Calculations on KNaNi2Rh2AlSi3 (P4mm) with RPA on RPBE's orbitals, for r²SCAN+rVV10's lowest face yield a surface energy in the random phase approximation of 0.19 J/m2.